HSE06 (relaxed in HSE06) gives O_i in a-In-Zn-O (In:Zn = 1:5) (site that relaxes to a peroxide ion in charge state 0, with one O bonded to two In at 2.16 and 2.21 Å and the second O to two Zn at 1.97 and 2.00 Å) (remark: a learned potential made the glass; not checked against measurements, and a related check on crystals missed; one site in one model; includes a lasting rearrangement of the glass; a lower form of another sort isn't counted) a U_eff of -0.55 eV.
ωB97M(2) with measured sublimation enthalpies and rev-vdW-DF2's formation energy of the solid gives the reaction Ni(iPr-dad)2(g) + SiCl4(g) + 8 H2(g) → NiSi(s) + 4 CH3CHCH2(g) + 2 C2H4(g) + 4 HCl(g) + 4 NH3(g) (iPr-dad: 1,4-diisopropyl-1,4-diazabutadiene) (remark: the same calculation in ωB97M-V missed its lab check) an enthalpy of reaction at 298 K of 2.00 eV.
rev-vdW-DF2 gives SiH2I2 on Si-terminated PtSi(011) (cell axes b < a < c) pre-covered with 6.3 I/nm² (1.58 nm² surface supercell) (remark: the surface itself rearranges) a q_ads (Bader) of 0.00 e, an adsorption-induced work function shift Δφ of 0.12 eV and a maximum harmonic vibrational wavenumber of the adsorbate of 2213 cm-1.
HSE06 on r2SCAN geometries gives an O atom (bonded to 4 In; 3.11 Å from the defect) at an O vacancy with one H 2.1 Å away (charge -1; as H on metal; the missing O was bonded to 3 In; the metals nearest to the vacant site are In at 1.6 Å, In at 1.8 Å, In at 2.1 Å, In at 3.6 Å and In at 3.8 Å) in amorphous In2O3 (a-In2O3) (remark: such values missed their lab check; a learned potential made the glass; it may ionize in a larger cell; metals trap two of the electrons, and in HSE06 such forms are almost never as stable as charge +1) a ¹⁷O NMR quadrupolar coupling parameter C_Q of 2.48 MHz.
HSE06-D3(BJ)//r2SCAN+rVV10 with a ωB97M-V cluster correction predicts that the reaction O-AlMe2* + H2O2 → O-AlMe(OMe)* + H2O (oxidant's insertion; following O-H* + AlMe3 → O-AlMe2* + CH4; the grafted Al is bonded to one O and one OH of the surface) on α-cristobalite SiO2(101) with a single-silanol surface concentration of 4.9 × 10¹⁴ cm⁻² (1.63 nm² surface cell) (remark: not checked against measurements; a lower path may exist) has an overall barrier height including desorption, max(Ej − Ei) over all states i and later states j of 1.15 eV.
r2SCAN+rVV10 predicts that the reaction H(g) + NH2* → NH* + H2(g) (abstraction by a radical) at a surface Si atom on otherwise H-passivated 3C-SiC(001)-2×1 (H adsorbed on a neighbouring Si atom, 1.52 nm² slab cell) (remark: this method missed its lab check on barriers) has a transition-state energy relative to the separated reactants of 0.26 eV and a ΔE‡_rev (adsorbed products) of 0.51 eV.
LAK on r2SCAN geometries gives a Ga atom (bonded to 5 O; 3.59 Å from the defect) at an O vacancy (charge 0; the missing O was bonded to 2 Ga; nearest metals Ga at 1.4 Å, Ga at 1.6 Å, Ga at 2.7 Å, Ga at 3.6 Å and Ga at 3.6 Å) in amorphous Ga2O3 (a-Ga2O3) (remark: such values missed their lab check; a learned potential made the glass; the sign means little, as η is near 1) a C_Q(⁷¹Ga) of -16.2 MHz.
r2SCAN+rVV10 predicts that MoCl5 adsorption on clean P4_2/mnm TiO2(110) (not dissociated, surface concentration 0.87E14 cm-2) (remark: at best metastable, as a reacted form is lower in r2SCAN+rVV10) has a shortest bond from adsorbate Cl to surface Ti of 2.77 Å and a largest-magnitude change in Mo-Cl bond length on adsorption (signed) of -0.050 Å.
ωB97M-V/SMD//B3LYP-D4 with no outer waters gives the aqueous [Hf(C6H4NO2)(OH)3(H2O)2] complex (capped octahedral, singlet, ligand bound by 1 carboxyl O and 1 ring N; ligand, in any protonation state: picolinate) a highest occupied orbital eigenvalue εH of -9.977 eV, a LUMO energy level (E_LUMO, potentially a diffuse state) of 0.186 eV, a solvation energy ΔE_solv in implicit solvent of -162.5 kJ/mol and a dipole magnitude of 9.01 D.
ωB97M-V/SMD//B3LYP-D4 gives the reaction in which H2O2 in water oxidizes the aluminum–phosphorus bond of the AlP model cluster Al(OH)2(H2O)-PH2 (stepwise oxidative pathway, 1 M etchant, 3 added explicit waters) (remark: this method missed its lab check; B3LYP-D4 and ωB97M-V disagree, so the saddle may be misplaced; probably too high, as this functional overestimates saddles with a long O-O bond; the metal has fewer neighbors than in many solids, so may react far more easily than its film; the metal may hold too few waters; ωB97M-V's barriers on metals are below measured ones) a ΔG‡ at 25 °C (maximum rise in G from the reactants or any prior minimum) of 77.5 kJ/mol and a log10 of the Eyring rate constant per bond (s⁻¹) at 25 °C and 1 M etchant of -0.8.
DD-RSH-CAM predicts that O on P's site in Ga3AlP4 (P-43m) (an ordered alloy) has a nearest-neighbour O–Al distance, charge state +1 of 1.83 Å, an O off-site displacement, q = +1 of 0.40 Å, a nearest-neighbour O–Al distance, charge state 0 of 1.82 Å, an O off-site displacement, q = 0 of 0.56 Å, a nearest-neighbour O–Al distance, charge state -1 of 1.72 Å and an O off-site displacement, q = -1 of 0.83 Å.
r2SCAN on HSE06 geometries predicts that Al(Zr)-W(Hf) in ordered Hf0.5Zr0.5O2 (Pc, monoclinic) (polar orthorhombic phase, Hf and Zr in alternate (001) planes, charge -2, spin 3/2, about C1 symmetry, nucleus: Zr with 7 O at 2.05 to 2.24 Å, 3.42 Å from the atom with the most spin) has an atomic spin population (Voronoi partitioning) of 0.011 electrons.
PBEsol gives Sb at the Σ13 (510)[001] symmetric tilt grain boundary in bcc Mo (one solute atom per 0.76 nm²) (remark: the same calculation in r2SCAN missed its lab check) a segregation energy at the most stable site, relative to a substitutional site in bulk Mo (negative = favorable segregation) of -1.11 eV.
r2SCAN+rVV10 predicts that the reaction N-H* + SiHMe3 → N-SiMe3* + H2 (first ligand exchange) on β-Si3N4(0001) surface with 6.0 NH2/nm² and 6.0 NH/nm² (1.50 nm² surface cell) (remark: not checked against measurements) has an E_ads before reaction (negative = bound) of -0.36 eV, an E_rxn (non-interacting reactants to non-interacting products) of -0.75 eV, a reaction energy from isolated reactants to adsorbed products (before desorption) of -0.78 eV and a ΔE for desorption of the volatile product of 0.03 eV.
transition-state theory on rev-vdW-DF2//r2SCAN+rVV10 gives the reaction Ti(NMe2)3* → Ti(NMe2)2* + NMe2* (further dissociation; following Ti(NMe2)4 → Ti(NMe2)3* + NMe2*; the grafted Ti is bonded to four W of the surface) on W(110) clean surface (surface cell area 1.13 nm²) (remark: not checked against measurements) a log10 of the rate constant in s⁻¹ at 100 °C of 8.4, a log10 of the rate constant in s⁻¹ at 200 °C of 9.4, a log10 of the rate constant in s⁻¹ at 300 °C of 10.0 and a log10 of the rate constant in s⁻¹ at 400 °C of 10.4.
r²SCAN predicts that Ta(Hf)-H(i) in ferroelectric orthorhombic hafnia (charge -1, C1 symmetry, local vibrational mode: the 2nd highest of 3) has a proportion of the vibrational mode's kinetic energy localised on the hydrogen of the defect of 0.97.